First-principles data

Formula & System & Theory & Remark & Result \\
\hline
Ge in place of one Si atom 0.6 Å below the Si-terminated hexagonal MoSi2(10-11) surface & - & RPBE on rescaled rev-vdW-DF2 geometries & the same calculation in rev-vdW-DF2 missed its lab check on pure metals & formation energy of substitutional Ge on the Si site (referenced to the elemental solids) -0.04 eV; E_segr from a like site at 4.5 Å depth to this site (negative if exothermic) -0.76 eV \\
Al substituting for Ru in amorphous Ru72B28 & arithmetic mean over sites & r2SCAN & not checked against measurements; a learned potential made the glass & energy of substitution with Al and Ru chemical potentials taken from the bulk elements -1.23 eV \\
single S-for-W substitution in the uppermost atomic plane of W(110) & relaxed S position: off-site & BEEF-vdW on rescaled rev-vdW-DF2 geometries & the same calculation in rev-vdW-DF2 missed its lab check on pure metals; metastable, as the impurity lies lower away from the site & substitution energy of S for W (S referenced to gas-phase H2S minus H2, W to solid W) -1.43 eV; E_segr from a like site at 4.4 Å depth to this site (negative if exothermic) -3.95 eV \\
H in place of one Ti atom 4.7 Å below the Si-terminated C54-TiSi2(111) surface & axes a < b < c, H sits at the side of the vacancy, whose formation is included & BEEF-vdW on rescaled rev-vdW-DF2 geometries & the same calculation in rev-vdW-DF2 missed its lab check on pure metals; the clean surface is partly reconstructed & substitution energy (H taken from gaseous ½ H2, Ti returned to solid Ti) 4.13 eV \\
substitutional W at a site 2.1 Å below the Ru(0001) surface & - & rev-vdW-DF2 & this method missed its lab check on pure metals & formation energy of substitutional W on the Ru site (referenced to the elemental solids) -0.62 eV; E_segr from a like site at 4.2 Å depth to this site (negative if exothermic) -0.41 eV \\
Ni-terminated δ-Ni2Si(100) with P substituted for one Si atom 0.6 Å below the surface & b < a < c setting & rev-vdW-DF2 & this method missed its lab check on pure metals; the clean slab may be magnetic & E_form(P_Si) with respect to PH3(g) − 3/2 H2(g) and solid Si -0.79 eV \\
Si-terminated NbSi2(10-12) with one Si atom in the surface plane replaced by Zn & - & RPBE on rescaled rev-vdW-DF2 geometries & the same calculation in rev-vdW-DF2 missed its lab check on pure metals & formation energy of substitutional Zn on the Si site (referenced to the elemental solids) 1.03 eV; E_segr from a like site at 4.1 Å depth to this site (negative if exothermic) -0.13 eV \\
substitutional I at a site 4.1 Å below the Cu(111) surface & - & rev-vdW-DF2 & this method missed its lab check on pure metals & substitutional formation energy E_f (μ_I from gaseous HI minus 1/2 H2, μ_Cu from bulk solid Cu) 2.41 eV \\
W in place of one Co atom 0.2 Å below the Al/Co-terminated CoAl(110) surface & - & rev-vdW-DF2 & this method missed its lab check on pure metals & W_Co defect formation energy (μ_W from solid W, μ_Co from ferromagnetic bulk Co) 2.15 eV; E_segr from a like site at 4.1 Å depth to this site (negative if exothermic) -0.90 eV \\
Si substituting for Ti in amorphous Ti35Al15N50 & arithmetic mean over sites & r2SCAN & not checked against measurements; a learned potential made the glass & energy of substitution with Si and Ti chemical potentials taken from the bulk elements 2.42 eV \\
Al-substituted IrSi(011) (Si-terminated, one Si → Al, site depth 4.5 Å) & b < a < c setting & rev-vdW-DF2 & this method missed its lab check on pure metals & formation energy of substitutional Al on the Si site (referenced to the elemental solids) 0.23 eV \\
P-substituted ZrSi2(021) (Si-terminated, one Si → P, site depth 5.6 Å) & axes c < a < b & BEEF-vdW on rescaled rev-vdW-DF2 geometries & the same calculation in rev-vdW-DF2 missed its lab check on pure metals & E_form(P_Si) with respect to PH3(g) − 3/2 H2(g) and solid Si -0.49 eV \\
Si-terminated Mo3Si(110) with one Si atom in the surface plane replaced by Hf & - & rev-vdW-DF2 & this method missed its lab check on pure metals & formation energy of substitutional Hf on the Si site (referenced to the elemental solids) 1.47 eV; E_segr from a like site at 3.2 Å depth to this site (negative if exothermic) -0.30 eV \\
Zn in place of one Rh atom in the top plane of the Rh(100) surface & - & r2SCAN+rVV10 on rescaled rev-vdW-DF2 geometries & the same calculation in rev-vdW-DF2 missed its lab check on pure metals & formation energy of substitutional Zn on the Rh site (referenced to the elemental solids) -1.14 eV; E_segr from a like site at 3.7 Å depth to this site (negative if exothermic) -0.71 eV \\
Si substituting for Ta in amorphous Ta50N32O18 & arithmetic mean over sites & RPBE on r2SCAN geometries & not checked against measurements; a learned potential made the glass & energy of substitution with Si and Ta chemical potentials taken from the bulk elements 1.23 eV \\
Ti in place of one Ni atom in the top plane of the ferromagnetic Ni(100) surface & - & r2SCAN+rVV10 on rescaled rev-vdW-DF2 geometries & the same calculation in rev-vdW-DF2 missed its lab check on pure metals & Ti_Ni defect formation energy (μ_Ti from solid Ti, μ_Ni from ferromagnetic bulk Ni) -1.38 eV; E_segr from a like site at 5.2 Å depth to this site (negative if exothermic) -0.12 eV \\
Cu substituting for Mo in amorphous Mo2C & arithmetic mean over sites & r2SCAN & not checked against measurements; a learned potential made the glass & energy of substitution with Cu and Mo chemical potentials taken from the bulk elements 0.83 eV \\
substitutional P at a site 4.4 Å below the Ir(111) surface & - & r2SCAN+rVV10 on rescaled rev-vdW-DF2 geometries & the same calculation in rev-vdW-DF2 missed its lab check on pure metals & E_form(P_Ir) with respect to PH3(g) − 3/2 H2(g) and solid Ir 1.27 eV \\
substitutional Ru at the Si site 4.9 Å below the Ni/Si-terminated NiSi(111) surface & b < a < c setting & r2SCAN+rVV10 on rescaled rev-vdW-DF2 geometries & the same calculation in rev-vdW-DF2 missed its lab check on pure metals & formation energy of substitutional Ru on the Si site (referenced to the elemental solids) 2.55 eV \\
single N_Mo defect on a site 4.0 Å under the stepped (321) surface of Mo & relaxed N position: off-site & r2SCAN+rVV10 on rescaled rev-vdW-DF2 geometries & the same calculation in rev-vdW-DF2 missed its lab check on pure metals & E_form(N_Mo) with respect to NH3(g) − 3/2 H2(g) and solid Mo 2.60 eV \\
F in place of one W atom 3.1 Å below the Si-terminated tetragonal WSi2(112) surface & F relaxes off the site & rev-vdW-DF2 & this method missed its lab check on pure metals & substitutional formation energy E_f (μ_F from gaseous HF minus 1/2 H2, μ_W from bulk solid W) 2.88 eV; E_segr from a like site at 5.1 Å depth to this site (negative if exothermic) -0.68 eV \\
Br in place of one Ta atom 4.0 Å below the Al-terminated Al3Ta(110) surface & Br relaxes off the site & rev-vdW-DF2 & this method missed its lab check on pure metals & substitutional formation energy E_f (μ_Br from gaseous HBr minus 1/2 H2, μ_Ta from bulk solid Ta) 3.05 eV \\
Ti in place of one Al atom 2.2 Å below the Al/Ir-terminated IrAl(110) surface & - & RPBE on rescaled rev-vdW-DF2 geometries & the same calculation in rev-vdW-DF2 missed its lab check on pure metals & formation energy of substitutional Ti on the Al site (referenced to the elemental solids) -0.28 eV; E_segr from a like site at 4.4 Å depth to this site (negative if exothermic) -0.29 eV \\
Sn substituting for Ta in amorphous Ru37Ta37N26 & arithmetic mean over sites & r2SCAN & not checked against measurements; a learned potential made the glass; only 2 sites gave a value & energy of substitution with Sn and Ta chemical potentials taken from the bulk elements 2.65 eV \\